PBEsol + Boltzmann transport with a constant mean free path run on Zr₂TlC MAX phase, crystal structure from r2SCAN (remark: the same calculation in r2SCAN missed its lab check; so anisotropic that a polycrystal's value can lie far from the mean) finished: ordinary Hall coefficient R0 at 295 K in a weak field parallel to a (negative for electron-like carriers) = 11.4 ×10⁻¹⁰ m³/C, RH (ordinary, B → 0, B ∥ c, T = 295 K, negative if electron-like) = 5.41 ×10⁻¹⁰ m³/C, 295 K ordinary Hall coeff. (low field, avg. over directions, − for electrons, + for holes) = 9.38 ×10⁻¹⁰ m³/C
PBEsol + Boltzmann transport with a constant relaxation time run on hexagonal Ca-Pt compound CaPt₅ (space group P6/mmm), crystal structure from r2SCAN (remark: the same calculation in r2SCAN missed its lab check on Hall coefficients for a constant mean free path; the mean Hall coefficient's sign depends on the scattering that is assumed) finished: ordinary Hall coefficient R0 at 295 K in a weak field parallel to a (negative for electron-like carriers) = 0.756 ×10⁻¹⁰ m³/C, RH (ordinary, B → 0, B ∥ c, T = 295 K, negative if electron-like) = 1.95 ×10⁻¹⁰ m³/C, 295 K ordinary Hall coeff. (low field, avg. over directions, − for electrons, + for holes) = 1.16 ×10⁻¹⁰ m³/C
HSE06 + Boltzmann transport with a constant mean free path run on rhombohedral Ca-Pd compound Ca₃Pd₂ (space group R-3), crystal structure from r2SCAN (remark: the same calculation in r2SCAN missed its lab check; a component's sign depends on the scattering that is assumed) finished: ordinary Hall coefficient R0 at 295 K in a weak field parallel to a (negative for electron-like carriers) = -0.727 ×10⁻¹⁰ m³/C, RH (ordinary, B → 0, B ∥ c, T = 295 K, negative if electron-like) = -6.92 ×10⁻¹⁰ m³/C, 295 K ordinary Hall coeff. (low field, avg. over directions, − for electrons, + for holes) = -2.79 ×10⁻¹⁰ m³/C
LAK + Boltzmann transport with a constant relaxation time run on tetragonal scandium copper silicide ScCu₂Si₂ (space group I4/mmm), crystal structure from r2SCAN (remark: the same calculation in r2SCAN missed its lab check on Hall coefficients for a constant mean free path) finished: ordinary Hall coefficient R0 at 295 K in a weak field parallel to a (negative for electron-like carriers) = 2.23 ×10⁻¹⁰ m³/C, RH (ordinary, B → 0, B ∥ c, T = 295 K, negative if electron-like) = 0.514 ×10⁻¹⁰ m³/C, 295 K ordinary Hall coeff. (low field, avg. over directions, − for electrons, + for holes) = 1.66 ×10⁻¹⁰ m³/C
PBEsol + Boltzmann transport with a constant mean free path run on CoB (space group Pnma), r2SCAN structure, axes b < c < a (remark: the same calculation in r2SCAN missed its lab check; it has a gap, or nearly one, in some functional, so may be no metal) finished: ordinary Hall coefficient R0 at 295 K in a weak field parallel to a (negative for electron-like carriers) = 0.530 ×10⁻¹⁰ m³/C, ordinary RH (B ∥ b, B → 0, 295 K) = -26.2 ×10⁻¹⁰ m³/C, RH (ordinary, B → 0, B ∥ c, T = 295 K, negative if electron-like) = 32.3 ×10⁻¹⁰ m³/C, 295 K ordinary Hall coeff. (low field, avg. over directions, − for electrons, + for holes) = 2.24 ×10⁻¹⁰ m³/C
LAK + Boltzmann transport with a constant relaxation time run on monoclinic Nb₆C₅, r²SCAN geometry, c < a < b setting (remark: the same calculation in r2SCAN missed its lab check on Hall coefficients for a constant mean free path) finished: 295 K ordinary Hall coeff. (low field, avg. over directions, − for electrons, + for holes) = -1.81 ×10⁻¹⁰ m³/C
LAK + Boltzmann transport with a constant relaxation time run on LaPt2Si2 (space group P4/nmm), r2SCAN structure (remark: the same calculation in r2SCAN missed its lab check on Hall coefficients for a constant mean free path; the mean Hall coefficient's sign depends on the scattering that is assumed; so anisotropic that a polycrystal's value can lie far from the mean) finished: ordinary Hall coefficient R0 at 295 K in a weak field parallel to a (negative for electron-like carriers) = 0.753 ×10⁻¹⁰ m³/C, RH (ordinary, B → 0, B ∥ c, T = 295 K, negative if electron-like) = -0.571 ×10⁻¹⁰ m³/C, 295 K ordinary Hall coeff. (low field, avg. over directions, − for electrons, + for holes) = 0.312 ×10⁻¹⁰ m³/C
r²SCAN with spin–orbit coupling + Boltzmann transport with a constant mean free path run on tetragonal strontium nickel germanide SrNi₂Ge₂ (space group I4/mmm), crystal structure from r2SCAN (remark: the same calculation in r2SCAN missed its lab check) finished: ordinary Hall coefficient R0 at 295 K in a weak field parallel to a (negative for electron-like carriers) = 0.168 ×10⁻¹⁰ m³/C, RH (ordinary, B → 0, B ∥ c, T = 295 K, negative if electron-like) = 0.439 ×10⁻¹⁰ m³/C, 295 K ordinary Hall coeff. (low field, avg. over directions, − for electrons, + for holes) = 0.259 ×10⁻¹⁰ m³/C
LAK + Boltzmann transport with a constant relaxation time run on Hf₂SnC MAX phase, crystal structure from r2SCAN (remark: the same calculation in r2SCAN missed its lab check on Hall coefficients for a constant mean free path) finished: ordinary Hall coefficient R0 at 295 K in a weak field parallel to a (negative for electron-like carriers) = -2.83 ×10⁻¹⁰ m³/C, RH (ordinary, B → 0, B ∥ c, T = 295 K, negative if electron-like) = -0.912 ×10⁻¹⁰ m³/C, 295 K ordinary Hall coeff. (low field, avg. over directions, − for electrons, + for holes) = -2.19 ×10⁻¹⁰ m³/C
PBEsol + Boltzmann transport with a constant mean free path run on cubic Ir-Sn compound IrSn₂ (space group Fm-3m), crystal structure from r2SCAN (remark: the same calculation in r2SCAN missed its lab check) finished: normal Hall coefficient at 295 K (low field, negative for n-type conduction) = 4.00 ×10⁻¹⁰ m³/C
HSE06 + Boltzmann transport with a constant relaxation time run on orthorhombic zirconium palladium antimonide ZrPdSb (space group Pnma), after r2SCAN structural relaxation, unit cell with b < a < c (remark: the same calculation in r2SCAN missed its lab check on Hall coefficients for a constant mean free path) finished: ordinary Hall coefficient R0 at 295 K in a weak field parallel to a (negative for electron-like carriers) = 13.5 ×10⁻¹⁰ m³/C, ordinary RH (B ∥ b, B → 0, 295 K) = 5.44 ×10⁻¹⁰ m³/C, RH (ordinary, B → 0, B ∥ c, T = 295 K, negative if electron-like) = 10.5 ×10⁻¹⁰ m³/C, 295 K ordinary Hall coeff. (low field, avg. over directions, − for electrons, + for holes) = 9.80 ×10⁻¹⁰ m³/C
r²SCAN + Boltzmann transport with a constant mean free path run on tetragonal Zr-Ni-In compound Zr₂Ni₂In (space group P4/mbm), crystal structure from r2SCAN (remark: this method missed its lab check; so anisotropic that a polycrystal's value can lie far from the mean) finished: ordinary Hall coefficient R0 at 295 K in a weak field parallel to a (negative for electron-like carriers) = 1.20 ×10⁻¹⁰ m³/C, RH (ordinary, B → 0, B ∥ c, T = 295 K, negative if electron-like) = 8.65 ×10⁻¹⁰ m³/C, 295 K ordinary Hall coeff. (low field, avg. over directions, − for electrons, + for holes) = 3.68 ×10⁻¹⁰ m³/C
r²SCAN + Boltzmann transport with a constant relaxation time run on TaNiB (space group Cmcm), r2SCAN structure, axes c < a < b (remark: this method missed its lab check on Hall coefficients for a constant mean free path; a component's sign depends on the scattering that is assumed; so anisotropic that a polycrystal's value can lie far from the mean) finished: ordinary Hall coefficient R0 at 295 K in a weak field parallel to a (negative for electron-like carriers) = 3.32 ×10⁻¹⁰ m³/C, ordinary RH (B ∥ b, B → 0, 295 K) = -0.321 ×10⁻¹⁰ m³/C, RH (ordinary, B → 0, B ∥ c, T = 295 K, negative if electron-like) = 0.276 ×10⁻¹⁰ m³/C, 295 K ordinary Hall coeff. (low field, avg. over directions, − for electrons, + for holes) = 1.09 ×10⁻¹⁰ m³/C
LAK + Boltzmann transport with a constant relaxation time run on Y6Pt13Ga4 (space group Im-3m), r2SCAN structure (remark: the same calculation in r2SCAN missed its lab check on Hall coefficients for a constant mean free path; the mean Hall coefficient's sign depends on the scattering that is assumed) finished: normal Hall coefficient at 295 K (low field, negative for n-type conduction) = -5.48 ×10⁻¹⁰ m³/C
r²SCAN + Boltzmann transport with a constant relaxation time run on cubic yttrium gallium carbide Y₃GaC (space group Pm-3m), crystal structure from r2SCAN (remark: this method missed its lab check on Hall coefficients for a constant mean free path; its Fermi surface is small, so slight doping could change this greatly) finished: normal Hall coefficient at 295 K (low field, negative for n-type conduction) = -373 ×10⁻¹⁰ m³/C
PBEsol + Boltzmann transport with electron-phonon scattering run on B32 LiZn (remark: the same calculation in r2SCAN missed its lab check on Hall coefficients for a constant mean free path) finished: normal Hall coefficient at 295 K (low field, negative for n-type conduction) = 1.08 ×10⁻¹⁰ m³/C, μ_Hall (T = 295 K, e-ph scattering only) = 15 cm2/V·s